Calculated properties

Calculations on a Si atom (bonded to 1 O at 1.61 Å and 3 N at 1.69 to 1.82 Å; bonded to the added O; 2.3 Å into the amorphous Si3N4 from the interface) at interstitial O (charge -2; 2.6 Å into the amorphous Si3N4 from the interface) in a stack of SiO2 on Si3N4 with PBEsol ΔSCF on HSE06 geometries (remark: atoms' shifts narrowly missed their lab check; one small model of the interface; the frozen core made Si's shifts 12% too large in test molecules) yield a defect-induced shift in the Si 2p binding energy of the same atom of -1.34 eV, a Si 2p ΔBE, initial-state part (with defect minus without, same atom) of -1.64 eV and a final-state component of the Si 2p CLS vs. the same atom in the defect-free cell of 0.30 eV.

With binary-encounter-Bethe (BEB) theory on G0W0 levels//ωB97X-D3(BJ), we obtain for gaseous C2F5CH2OH (name: 2,2,3,3,3-pentafluoro-1-propanol) (remark: not checked against measurements) an electron-impact ionisation rate coefficient for Maxwellian electrons at kT = 2 eV of 4.9e-17 m³/s, an electron-impact ionisation rate coefficient for Maxwellian electrons at kT = 3 eV of 6.7e-16 m³/s, an electron-impact ionisation rate coefficient for Maxwellian electrons at kT = 5 eV of 7e-15 m³/s and an electron-impact ionisation rate coefficient for Maxwellian electrons at kT = 10 eV of 5.4e-14 m³/s.

With RPBE ΔSCF on r2SCAN+rVV10 geometries, we obtain for a surface Co atom (bonded to 9 Co, and to Cl of the adsorbate; 0.1 Å above the adsorbate-free surface's top heavy atom; one of 4 alike) beside intact adsorbed ZrCl4 on bare Co(0001) slab (θ = 1.19 nm⁻²) (remark: its lab check passed, but had no case like this; about the mean of a spin-split line) a ΔBE(Co 2p3/2) vs. the substrate peak of -0.21 eV.

With rev-vdW-DF2, we obtain for the band of the skeletal bend at CH bonded to two C and Ru (mixed with the bend of CH bonded to two C and Ru; skeletal bend at Ru bonded to five C and two O; the higher in wavenumber of 2 such; one mode per cell) at the reacting site before the step O-Ru(C5H5)* + H2O → O-Ru(OH)* + CpH (earlier: RuCp2 binds at O-H and loses Cp as CpH) on α-cristobalite SiO$_{2}$(101) surface with 4.9 single silanol groups per nm² (1.6 nm² supercell) (remark: not checked against measurements) a per-cell infrared absorption intensity for light polarized normal to the surface of 1.3 km/mol.

With RPBE//rev-vdW-DF2, we obtain for the loss of one H atom from adsorbed Si$_{2}$H$_{6}$ to the Rh(111) surface, leaving SiH$_{3}$SiH$_{2}$* and H*, at a fluorine precoverage of 11.9 atoms per nm² (1.01 nm² surface supercell) (remark: the saddle has no imaginary mode on a rigid slab; a reactant or product has no intact minimum) a transition-state energy relative to the gas-phase reactant of 0.67 eV.

With HSE06-D3(BJ)//r2SCAN+rVV10, we obtain for the etch step *SbH + HBr(g) → Br (on 1 Ga) + *SbH-H (HBr splitting its H-Br bond; once the site has reacted with 1 HBr) on clean (110) facet of GaSb (1.58 nm² supercell) (remark: not checked against measurements) a reactant adsorption energy (negative if bound) of -0.81 eV and a relative energy of the product (separated reactants = 0) of -0.69 eV.

With PBEsol on HSE06 geometries, we obtain for an O vacancy (charge +2; 0.4 Å into the amorphous Al2O3 from the interface; nearest its centre are O at 1.8 Å, Zn at 1.9 Å and Al at 2.4 Å) in a stack of amorphous Al$_{2}$O$_{3}$/amorphous In$_{3}$GaZn$_{2}$O$_{8}$ heterostructure (remark: atoms' shifts narrowly missed their lab check; one small model of the interface; includes a wider rearrangement of the stack) a defect-induced initial-state O 1s core-level shift for one atom 1.8 Å from the defect center of 0.21 eV, a defect-induced initial-state Zn 2p core-level shift for one atom 1.9 Å from the defect center of 0.42 eV, a defect-induced initial-state Al 2p core-level shift for one atom 2.4 Å from the defect center of 0.47 eV, a defect-induced initial-state O 1s core-level shift for one atom 2.5 Å from the defect center of 0.52 eV, a defect-induced initial-state Zn 2p core-level shift for one atom 2.6 Å from the defect center of 0.18 eV and a defect-induced initial-state O 1s binding-energy shift for one atom 2.7 Å from the defect center (lower-valued of 2 site types at that distance) of 0.28 eV.

With DD-PBE0 on HSE06 geometries, we obtain for the Al–Se complex (Al$_\text{Si}$–Se$_\text{Si}$) in c-Si (charge 0, spin 1/2, about C3v symmetry, nucleus: Si with 4 Si at 2.35 to 2.36 Å, 5.81 Å from the atom with the most spin, mean of 6 alike) (remark: probably depends on the cell's size) a local spin population from Voronoi analysis of 0.008 electrons.

With r²SCAN, we obtain for a Zn atom (bonded to 4 O; 3.61 Å from the defect) at an O vacancy holding two H (charge 0; as two H on metals; the missing O was bonded to 1 In and 3 Zn; nearest metals Zn at 1.9 Å, Zn at 2.0 Å, In at 2.1 Å, Zn at 2.7 Å and Zn at 2.9 Å) in indium zinc oxide (amorphous, 1 In per 2 Zn) (remark: such values missed their lab check; a learned potential made the glass) a ⁶⁷Zn quadrupolar coupling constant C_Q of -8.7 MHz and a quadrupole asymmetry parameter η of 0.55.

Calculations on Zn$_\text{i}$ diffusion in HfB$_{2}$ (P6/mmm, no. 191) with PBEsol on r2SCAN geometries (remark: not checked against measurements) yield a ΔE (true interstitial − most stable form, on a host atom's site) of 3.09 eV.

Calculations on an ordered monolayer of the phosphonic acid C6H7O3P (R-PO(OH)2 → RPO3H* + ½ H2, R = phenyl) on bare Cu(110) (3.19 molecules per nm², 2 per cell) with r2SCAN+rVV10 on rev-vdW-DF2 geometries (remark: not checked against measurements) yield a φ (uncoated substrate) of 4.55 eV.

Calculations on a Cl atom (bonded to Ta; Cl-Ta 2.33 Å) of intact adsorbed TaCl5 on a-Al$_{2}$O$_{3}$ (7.2 F/nm²) (θ = 0.90 nm⁻²) with PBEsol ΔSCF on r2SCAN+rVV10 geometries (remark: not checked against measurements; one small patch, and a learned potential made the glass; the surface is metastable, as it has a lower form; a bond of the surface opens) yield a core-level Cl 2p3/2 binding-energy shift relative to Cl bonded to Ta in gaseous TaCl$_{5}$, a mean over 5 such atoms of -1.22 eV.